First-principles data

r2SCAN+rVV10 gives GeBN<sub>2</sub>Cl in P2<sub>1</sub> a volume of 15.1 Å^3/atom. r2SCAN predicts that the CaYMnZrO<sub>6</sub>(20-1) surface in Cc has a surface energy γ of 1.32 J/m².